Calculated properties

CuSrAs (P4/nmm, No. 129) was studied in GGA-PBEsol, where its formation energy equals -0.70 eV per atom.